Suzuki phase Li6MgF8 | HSE06 | calculated least direct gap: 10.96 eV
Ba2MnF7 in C2/c | r²SCAN+U | largest atomic moment: 3.27 μB | magnetisation: 0.00 T | lead of parallel spins over the best other order: -19 meV per magnetic atom